{"formula": "GaAlAg2O4", "sg": "R-3m", "xc": "r2SCAN", "shear modulus (Hill average) [GPa]": 55.14, "Young's modulus (Hill average) [GPa]": 149.0, "elastic constant C11 [GPa]": 285.1, "elastic constant C12 [GPa]": 93.53, "elastic constant C13 [GPa]": 74.82}
{"formula": "In4Ti7", "sg": "R-3m", "xc": "MACE-MPA-0 (machine-learned potential)", "shear modulus (Hill average) [GPa]": 24.13, "Young's modulus (Hill average) [GPa]": 65.69, "elastic constant C11 [GPa]": 118.7, "elastic constant C12 [GPa]": 64.97, "elastic constant C13 [GPa]": 41.67, "elastic constant C33 [GPa]": 179.0}
{"formula": "Hg2Zn3S4Te", "sg": "Imm2", "xc": "PET-OMat-S (machine-learned potential)", "shear modulus (Hill average) [GPa]": 21.46, "Young's modulus (Hill average) [GPa]": 56.93, "Poisson's ratio (Hill average)": 0.326, "longitudinal speed of sound in a polycrystal [km/s]": 3.789, "transverse speed of sound in a polycrystal [km/s]": 1.924, "elastic Debye temperature [K]": 221.2}
{"formula": "Sc5SbBi4", "sg": "Immm", "xc": "PET-OMat-S (machine-learned potential)", "shear modulus (Hill average) [GPa]": 27.01, "Young's modulus (Hill average) [GPa]": 70.11, "Poisson's ratio (Hill average)": 0.298, "longitudinal speed of sound in a polycrystal [km/s]": 3.600, "transverse speed of sound in a polycrystal [km/s]": 1.932, "elastic Debye temperature [K]": 213.8}
{"formula": "Ag2LiPS4", "sg": "I-42m", "xc": "PET-OMat-S (machine-learned potential)", "shear modulus (Hill average) [GPa]": 14.39, "Young's modulus (Hill average) [GPa]": 38.84, "elastic constant C11 [GPa]": 54.94, "elastic constant C12 [GPa]": 32.27, "elastic constant C13 [GPa]": 38.64, "elastic constant C33 [GPa]": 62.44}
{"formula": "CrVO4-type aluminium phosphate", "measured": "AlPO4 (berlinite, P3121): shear modulus = 33 GPa (298 K, isotropic average, constant electric field); AlPO4 (α-quartz type, P3121): Poisson's ratio = 0.09 (298 K, Hill average from single-crystal constants, ultrasonic pulse), longitudinal speed of sound = 5.29 km/s (298 K, Hill average from single-crystal constants, ultrasonic pulse), transverse speed of sound = 3.55 km/s (298 K, Hill average from single-crystal constants, ultrasonic pulse)", "xc": "PBEsol", "shear modulus (Hill average) [GPa]": 96.14, "Young's modulus (Hill average) [GPa]": 230.3, "Poisson's ratio (Hill average)": 0.198, "longitudinal speed of sound in a polycrystal [km/s]": 8.569, "transverse speed of sound in a polycrystal [km/s]": 5.258}
{"formula": "Au2Cd2AsSb", "sg": "P3m1", "xc": "MACE-MPA-0 (machine-learned potential)", "shear modulus (Hill average) [GPa]": 6.54, "Young's modulus (Hill average) [GPa]": 18.97, "elastic constant C11 [GPa]": 77.39, "elastic constant C12 [GPa]": 73.12, "elastic constant C13 [GPa]": 52.04, "elastic constant C33 [GPa]": 66.48}
{"formula": "Al7As3Sb4", "sg": "R3", "xc": "PET-MAD-S 1.6 (machine-learned potential)", "shear modulus (Hill average) [GPa]": 32.57, "Young's modulus (Hill average) [GPa]": 82.04, "elastic constant C11 [GPa]": 106.1, "elastic constant C12 [GPa]": 35.35, "elastic constant C13 [GPa]": 28.55, "elastic constant C33 [GPa]": 114.8}